{"formula": "As1 B1", "sg": "No. 216", "case": "Zn replacing B at the coherent twin interface with (111) twin plane, rotation twin, charge state -1, relative to the same bulk site on the lower-energy side of the polar boundary", "xc": "PBEsol on rescaled r2SCAN geometries (VASP)", "remark": "not checked against measurements; uncertain by about 0.005 eV from the potential step across the fault", "E_site (hexagonal stacking, 1.1 Å from the fault midplane toward the anion face) [eV]": -0.087, "site energy at 1.7 Å from the fault center toward the cation face (cubic stacking) [eV]": -0.064}
{"formula": "Al1 Sb1", "sg": "No. 216", "case": "oxygen replacing antimony at the intrinsic stacking fault on the (111) plane, charge state +1, relative to its bulk site on the lower-energy side of the polar fault", "xc": "HSE06 on r2SCAN geometries (VASP)", "remark": "not checked against measurements; uncertain by about 0.005 eV from the potential step across the fault", "E_site (hexagonal stacking, 0.5 Å from the fault midplane toward the anion face) [eV]": -0.044, "site energy ΔE in a hexagonal (h) stacking environment, 3.1 Å from the centre of the planar defect towards the cation-terminated face [eV]": -0.054}
{"formula": "Al", "sg": "No. 225", "case": "Si impurity on the (111) surface, with respect to substitutional Si on a mid-terrace top-layer Al site, unreconstructed stepped (332) surface with 13.1 Å wide terraces separated by close-packed, {111}-microfaceted B steps, one Si every 8.5 Å along the step direction", "xc": "r2SCAN+rVV10 on rescaled PBEsol geometries", "remark": "not checked against measurements; sensitive to the k-mesh", "site energy for substitution of a step-edge Al atom [eV]": -0.09, "relative energy of the solute on a first-layer Al lattice site at the base of the step [eV]": 0.12, "site energy as a step-attached adatom (extra Al atom referenced to the bulk) [eV]": -0.34, "terrace adatom site energy E_site (bulk reference for the extra host Al atom) [eV]": 0.35}